compound & symmetry & system & theory & remark & ²⁹Si a$_{iso}$ [MHz] & anisotropic HF interaction constant b for ²⁹Si (defined by A∥ = a + 2b) [MHz] \\
\hline
4H-SiC & P6$_3$mc, #186 & Al incorporated on the Si sublattice neighboring vanadium incorporated on the Si sublattice, 4H polytype, charge -1, spin 1/2, on the hexagonal site of Si and the quasi-cubic site of Si, about Cs symmetry, nucleus: Si with 4 C at 1.86 to 1.89 Å, 3.1 Å from the atom with the most spin, mean of 4 alike & DD-PBE0 on HSE06 geometries & the isotropic part lacks core polarization & -28.9 & -1.59 \\
Si & - & (B$_{Si}$ + Ni$_{i}$) complex, charge 0, spin 1/2, about Cs symmetry, nucleus: Si with 4 Si at 2.35 to 2.38 Å, 4.4 Å from the atom with the most spin, mean of 2 alike & DFT-HSE06 & the isotropic part lacks core polarization & -8.71 & -1.22 \\